First-principles data

| Crystal | Symmetry | Functional | E_form [eV per atom] |
|---|---|---|---|
| monoclinic Cs5BrF4 | No. 12 | r2SCAN+rVV10 | -2.70 |